Computed values

bare, unpassivated NiSi(010) (space group No. 62, Pnma setting, b shortest), surface Ni atom (bonded to 4 Si, and to Cl and Ta of the adsorbate; 0.3 Å above the adsorbate-free surface's top heavy atom) beside intact adsorbed TaCl5, surface coverage 0.89 nm⁻² / r2SCAN ΔSCF on r2SCAN+rVV10 geometries (remark: its lab check passed, but had no case like this; the thin slab distorts; the surface is metastable, as it has a lower form; its calibration, in a metal, may not carry over; at best metastable, as a reacted form is lower) / Ni 2p3/2 BE (vs. E$_F$, one-point calibration to experiment): 853.17 eV
B1 magnesium oxide, palladium dopant on a magnesium site / r2SCAN with HSE06 band edges / highest stable charge q: 2 e / lowest stable charge state q: -2 e